Computed values

r2SCAN run on tetragonal AlZr4As (P4/mcc, tetragonal) finished: theoretical band gap = 0.0 eV
WC run on stannite Cu2ZnSiTe4 (I-42m) finished: theoretical widest gap near the Fermi level = 0.202 eV, theoretical gap between filled and empty levels = 0.202 eV [experimental value: band gap 1.47 eV (stannite, 300 K, direct)]
r2SCAN+rVV10 run on orthorhombic Al2Sr3Ge2 (Immm, orthorhombic), (010) surface plane, film thickness 4.8 Å finished: work function = 2.7 eV
SOGGA run on tetragonal BiSc4Sb2 (I-42d, tetragonal), point defect Sc(i)^{×}, 28-atom supercell, referenced to the pure elements (remark: doubtful: it includes the strain energy of another functional's geometry) finished: formation energy = 2.1 eV
LDA run on tetragonal Cu2RhSc (I4/mmm, tetragonal), (100) surface plane, film thickness 7.3 Å finished: work function = 3.6 eV
HSE06 run on tetragonal Hf7C2N5 (I4/mmm, tetragonal) finished: formation energy = -1.6 eV/atom
HSE06 run on Sb6SeTe8, sheet finished: ionization potential = 5.3 eV
PBEsol run on hexagonal GaNb2N (P63/mmc, hexagonal), point defect Nb(Ga)^{×}, 32-atom supercell, referenced to the pure elements finished: formation energy = 1.2 eV
BEEF-vdW run on tetragonal In2PBi (I-42d, tetragonal), point defect V(In)^{×}, 32-atom supercell, referenced to the pure elements (remark: doubtful: it includes the strain energy of another functional's geometry) finished: formation energy = 1.6 eV
r2SCAN+SOC run on Rh2CuSi (Fm-3m), Pd substituting for Rh, 1 in 16 finished: density of states within about 0.4 eV of the Fermi level = 0.368 states/eV per atom
PBEsol run on monoclinic Bi4Sn2In5 (P2/m, monoclinic), (100) surface plane, film thickness 8.3 Å finished: density of states within about 0.2 eV of the Fermi level = 0.492 states/eV per atom
rVV10 run on monoclinic ordered NbWS2.5Se1.5 (Pm, monoclinic), point defect Te(Se) (site 1 of 3), sublattice concentration 1/6 finished: substitution energy = 0.8 eV
r2SCAN run on cubic Cu4RhCa (F-43m, cubic), point defect Zn(Cu), sublattice concentration 1/16 finished: lattice constant a = 6.981 Å, mean distance from the doped site to its 6 nearest neighbours = 2.479 Å, change in volume per atom = 0.721 %
HSEsol run on rhombohedral Sn2AuSb (R3m, rhombohedral) finished: density of states within about 0.2 eV of the Fermi level = 0.437 states/eV per atom, mean Fermi velocity = 9.774 10⁵ m/s
HSE06 run on rhombohedral SnPb2Mg2S5 (R3m, rhombohedral) finished: theoretical widest gap near the Fermi level = 0.772 eV, theoretical gap between filled and empty levels = 0.772 eV
SevenNet-l3i5 (machine-learned potential) run on hexagonal Ga9Fe2La (P6/mmm, hexagonal), point defect Ga(i)^{×}, 24-atom supercell, referenced to the pure elements finished: formation energy = 1.0 eV
PBEsol run on tetragonal ZnRu4Ti5 (P4/mmm, tetragonal) finished: volume = 14 Å³/atom
r2SCAN run on CdHg4SeTe4 (Imm2), (100) surface, 9.1 Å film finished: ionization potential = 5.2 eV
rev-vdW-DF2 run on tetragonal ordered In2.5Ga0.5S4 (I-4, tetragonal), point defect Ga(i)^{×}, 28-atom supercell, referenced to the pure elements (remark: doubtful: it includes the strain energy of another functional's geometry) finished: formation energy = 0.9 eV
HSE06+D3(BJ) run on monoclinic ordered Sn0.5Ge0.5S0.5Se1.5 (Cm, monoclinic), sheet, 2 monolayers (remark: doubtful) finished: ionization potential = 6.1 eV
HSE06 run on monoclinic IrScO4 (P21/c, monoclinic), (010) surface plane, film thickness 7.6 Å (remark: doubtful) finished: theoretical band gap = 0.4 eV
GW (G0W0 from r2SCAN) run on orthorhombic calcium hafnium sulfide (CaHfS3) (Pnma, orthorhombic), (100) surface plane, film thickness 3.5 Å finished: theoretical smallest direct gap = 2.244 eV
MACE-MPA-0 (machine-learned potential) run on trigonal Al2InAs2Sb (P3m1, trigonal), point defect Zn(In) (next to 1 As and 3 Sb), sublattice concentration 1/8 finished: substitution energy = -0.3 eV
PET-OMat-S (machine-learned potential) run on RuNi2Cu (R3m), (11-20) surface, 5.1 Å film finished: surface energy = 2.2 J/m2